Computed values

Ru (elemental ruthenium) (P6_3/mmc, hexagonal), pair of substitutional Al and P atoms on the Ru sublattice, 96-site cell, d_pair = 3.81 Å, site-to-site distance 3.79 Å, 4 host neighbors in common / r2SCAN / minimum P-Ru distance: 2.62 angstrom / offset Δr(P) from the lattice site: 0.01 angstrom